Mo2Ni3Si (space group P63/mmc) by r²SCAN => per-atom electron population of the occupied Mo(4d) states 5.3, Mo 4d-band center vs. E_F (occupied states) -2.46 eV, per-atom electron population of the occupied Ni(3d) states 8.7, Ni 3d-band center vs. E_F (occupied states) -2.53 eV, per-atom electron population of the occupied Si(3p) states 3.1, Si 3p-band center vs. E_F (occupied states) -4.60 eV
BaIrSn5 (space group P4/mmm) by r²SCAN => per-atom electron population of the occupied Sn(5p) states 2.6, Sn 5p-band center vs. E_F (occupied states) -3.13 eV
SrIn2Si2O8 (space group P21/c) by r²SCAN => per-atom electron population of the occupied In(5s) states 0.5, barycentre of the filled part of the In 5s band referenced to the valence band edge E_v -5.18 eV, per-atom electron population of the occupied In(5p) states 0.7, barycentre of the filled part of the In 5p band referenced to the valence band edge E_v -3.28 eV, per-atom electron population of the occupied Si(3p) states 0.9, barycentre of the filled part of the Si 3p band referenced to the valence band edge E_v -3.66 eV
TlCs4Br6 (space group R-3) by r2SCAN+rVV10 => per-atom electron population of the occupied Cs(5p) states 6.0, barycentre of the filled part of the Cs 5p band referenced to the valence band edge E_v -7.45 eV, per-atom electron population of the occupied Tl(6s) states 1.5, barycentre of the filled part of the Tl 6s band referenced to the valence band edge E_v -4.72 eV, per-atom electron population of the occupied Tl(6p) states 1.2, per-atom electron population of the occupied Br(4p) states 5.6